Computed values

HISS predicts that La on Si's site near the interface of SiO2 on the polar faces of 4H-SiC (0.9 Å into the 4H-SiC from interface 2, the C face, (000-1), of 4H-SiC against SiO2, at a site bonded to 4 C) (remark: one site in one model; a metastable level in HSE06; includes a wider rearrangement of the stack; not converged with the cell's size; its depth differs with its charge) has a Fermi level above the 4H-SiC VBM at which charge states -2 and -3 have equal formation energy of 1.59 eV.